With r2SCAN+rVV10, we obtain for an H-decorated MoS2 single layer, 2.9 H adatoms per nm² (simulation cell with a 1.40 nm² cross-section parallel to the surface) (remark: from a provisional projection) a mean ICOHP of the intact Mo–S back bonds before modification, for surface Mo bonded to 1 H of the added atoms of -3.46 eV and an ICOHP_avg,after of retained Mo–S back bonds for surface Mo coordinated by 1 added H of -3.33 eV.